Computed values

Crystal & Space group & Case & experiment & Theory & Remark & Result \\
\hline
Y3PtAl3Si2 & P-62m & - & - & HSE06 & - & bulk modulus 106 GPa \\
ordered Ga₀.₅Al₀.₅P & R-3m & under biaxial strain of +3% in the (0001) plane, other dimensions fixed & - & PBEsol & - & lowest optical phonon at the zone centre (negative if imaginary) 59.83 cm⁻¹ \\
TiRe₃S₆Te₂ & P3m1 & - & - & rVV10 & - & energy of formation -0.4 eV/atom \\
La₂YO₃ & P-3m1 & +1.2% (0001) biaxial strain & - & MACE-MPA-0 (machine-learned potential) & without LO-TO splitting & top optical phonon 328 cm-1 \\
InBNAs & Amm2 & - & - & r2SCAN+D3(BJ) & - & density 4.611 g/cm³; mean distance to the nearest neighbour 1.725 Å; lattice constant a 3.476 Å; lattice constant b 4.226 Å; lattice constant c 10.52 Å; mean distance from the In site to its 2 nearest neighbours 2.101 Å \\
BaLaAl2O6 & Fm-3m & - & - & LDA & - & energy of formation -3.3 eV/atom \\
NbRuGe & P-6m2 & - & - & rMS-RPBEl & - & density of states within about 0.2 eV of the Fermi level 0.476 states/eV per atom; mean Fermi velocity 5.918 10⁵ m/s \\
SrNiAu₂ & R3m & - & - & N12 & - & lowest optical phonon at the zone centre (negative if imaginary) 60.70 cm⁻¹ \\
ZnS & P3m1 & +3.6% shear strain between [0001] and [1-100] & unstrained ZnS (sphalerite, F-43m): band gap = 3.6 eV & TASK & - & calculated band gap 3.8 eV \\
Sc₃Ir₃Co₃Al₂In & Imm2 & - & - & PBEsol & - & longitudinal speed of sound in a polycrystal 5.451 km/s; transverse speed of sound in a polycrystal 3.002 km/s; elastic Debye temperature 409.5 K \\
SrGe₂Cl₆ & C2/m & - & - & r2SCAN+rVV10 & - & mean electron mass 0.62 m_e \\
Ti₂MoZn₃ & P4/mmm & - & - & PBEsol & - & density of states within about 0.2 eV of the Fermi level 0.833 states/eV per atom; Drude plasma energy (mean over directions) 4.594 eV; Drude plasma energy (in the basal plane) 5.192 eV; Drude plasma energy (along c) 3.066 eV; resistivity times mean free path, ρλ (mean over directions) 9.301 10⁻¹⁶ Ω m²; resistivity times mean free path, ρλ (in the basal plane) 7.699 10⁻¹⁶ Ω m² \\